Fe₂CrO₄ (chromium ferrite) (space group #74) | DFT-r2SCAN | calculated band gap 0.00 eV
Sn3Si5C4Ge4 (space group Pm) | DFT-PBEsol | calculated band gap 0.00 eV
paraelectric cesium dihydrogen phosphate, -4.5% uniaxial strain along [001], other dimensions held | DFT-PBEsol | calculated band gap 5.47 eV
HfS₃SeTa (space group #156), -0.75% uniaxial strain along [1-100] | DFT (LDA) | calculated band gap 0.00 eV
Br₃Cs₂I₃Sn (space group #42), +3% shear strain between [001] and [010] | HSE06@PBE | calculated band gap 1.08 eV [lab value: unstrained Br3Cs2I3Sn (cubic, Fm-3m): band gap 1.43 eV]
ordered In₀.₇₅Ga₀.₂₅Se (space group #121) | DFT (LDA) | calculated band gap 0.00 eV
ordered Hf₀.₆₂₅Ti₀.₃₇₅N (space group #12) | DFT-PBEsol | calculated band gap 0.00 eV
AgPtZr₂ (space group #123) | RPBE | calculated band gap 0.00 eV